{"formula": "YRhIn₂", "sg": "Cmcm", "case": "ε_biax = +0.8% in the (100) plane", "xc": "r2SCAN meta-GGA", "first-shell Y bond distance (max.) [Å]": 3.449, "perpendicular strain ε_⊥ along the (100) normal [%]": -0.990}
{"formula": "Y₆MoO₁₂", "sg": "R3̄", "case": "under uniaxial strain of +1.5% in the [112̄0] direction", "xc": "HSEsol", "calculated bandgap energy [eV]": 3.6}
{"formula": "AgNCO", "sg": "Cmcm", "xc": "DFT-LDA", "remark": "doubtful: it relaxed to a cell whose proportions differ from the given one's by over 8%; without LO-TO splitting", "highest phonon wavenumber at q = 0 (without LO–TO splitting) [cm-1]": 2179}
{"formula": "CaFeRuGe₂", "sg": "I4̄m2", "xc": "PBEsol+SOC", "magnetization M [μ_B/atom]": 0.4}